First-principles data

crystal & symmetry & case & theory & remark & result \\
\hline
cubic Cr$_4$SnS$_8$ & F$\bar{4}$3m & moments aligned ↑↑↓↓ & r2SCAN & - & computed band gap 0.59 eV \\
triclinic C$_9$H$_8$BrNO & P$\bar{1}$ & - & HSE06+D3(BJ) & - & computed band gap 4.07 eV \\
MoSe2 & P21/m & -3.6% biaxial strain in the (001) plane & rev-vdW-DF2 & - & density of states within about 0.2 eV of the Fermi level 0.329 states/eV per atom; energy relative to the unstrained cell 34.55 meV/atom; mean in-plane stress, positive in tension -7.215 GPa \\
hexagonal MgCdZnSe$_3$ & P6$_3$mc & at 3 GPa & SCAN0 & - & computed smallest direct gap 3.170 eV; median energy of the optical transitions 7.776 eV \\
spinel ZnGa2O4 & Fd-3m & +1.6% uniaxial strain along [001] & HSE06 & doubtful & hole mass (harmonic mean over directions) 1.479 m_e \\
orthorhombic ordered In$_{0.4}$Ga$_{0.6}$As & Imm2 & - & MACE-MPA-0 (machine-learned potential) & - & lowest optical phonon at the zone centre (negative if imaginary) 46.11 cm⁻¹ \\
orthorhombic TiAlMo$_5$ & Fmm2 & at 1.5 GPa & PBEsol & - & density of states within about 0.2 eV of the Fermi level 0.720 states/eV per atom \\
rhombohedral Ir$_2$Ag$_3$ & R$\bar{3}$m & - & PBEsol & - & volume 15.3 Å³ per atom \\